* HfOF2 in amorphous form, ligand transfer F* + SiHCl(CH3)2 → Cl* + SiHF(CH3)2, which hands Cl to a top Hf atom (originally bonded to 6 F), 1.39 nm² slab cell: transition-state theory on ωB97M-V//r2SCAN+rVV10 (remark: r2SCAN+rVV10 missed its lab check on barriers; a higher saddle may lie on the way; one site of one small amorphous model; the barrier may be largely the molecule's release from another site) log10 of the rate per vacant site in s⁻¹ for barrier crossing from the gas phase, 1 Torr and 150 °C -1.0, log10 of the rate per vacant site in s⁻¹ for barrier crossing from the gas phase, 1 Torr and 250 °C -0.8, log10 of the rate per vacant site in s⁻¹ for barrier crossing from the gas phase, 1 Torr and 350 °C -0.6, log10 of the unimolecular rate constant in s⁻¹ at 150 °C, adsorbed state to transition state -0.2, log10 of the unimolecular rate constant in s⁻¹ at 250 °C, adsorbed state to transition state 2.1, log10 of the unimolecular rate constant in s⁻¹ at 350 °C, adsorbed state to transition state 3.7
* the gas-phase ligand exchange Rh(C2H4)2(acac) + SiH3N(CH3)2 → Rh(N(CH3)2)(C2H4)2 + SiH3OC(CH3)(CHC(CH3)(O)), acac: acetylacetonate: ωB97X-D3(BJ) r_Rh–N (new bond in product 1) 1.92 Å, Rh-N Mayer BO (bond formed, product 1) 0.73, Hirshfeld charge q(Rh) in the first product 0.37 e